Computed values

With PBEsol+DMFT at 600 K, we obtain for Sr2Mn2O5 in Pbam (double counting: following, kelvin: 600) a relative spectral weight of the magnetic ions at the poorer edge of that gap of 59 %.
With r2SCAN+U, we obtain for CaMnO3 in R-3 a volume of 11.5 Å^3/atom.
Calculations on CdI2-type VI2 in P-3m1 with r2SCAN+rVV10 yield a magnetic moment per atom of 0.00 Bohr magnetons per atom.
With r2SCAN, we obtain for MgRh3 in Imm2 a magnetic moment per atom of 0.00 Bohr magnetons per atom.
With r2SCAN+U, we obtain for FeCrV2O8 in Pmma a volume of 11.7 Å^3/atom.
With r2SCAN, we obtain for Ca2Ag2Pb in Immm a density ρ of 6.50 g/cm³, an energy above the convex hull of competing phases of 33 meV atom⁻¹, an atomization energy per atom of 2.96 eV/atom and a DOS(EF) of 0.26 per eV per atom.
With r2SCAN, we obtain for KSi3AsS5 in P1 a magnetic moment per atom of 0.00 Bohr magnetons per atom.
With r2SCAN+rVV10, we obtain for K2Os2O3F9 in R3 (remark: the magnetic order is undecided) a magnetic moment per atom of 0.19 Bohr magnetons per atom.
Calculations on Y4P3 in R-3m with r2SCAN+rVV10 yield a volume of 24.9 Å^3/atom.
Calculations on NbCrSi in P-62m with r2SCAN yield a volume of 14.7 Å^3/atom.
With r2SCAN, we obtain for RbAcTi2O6 in C222_1 a formation enthalpy of -3.20 eV/atom.
With r2SCAN, we obtain for RbH2AsO4 in Fdd2 a formation enthalpy of -1.47 eV/atom.